RbCsF2 [No. 166] by DFT (PBE) → theoretical energy gap 5.4 eV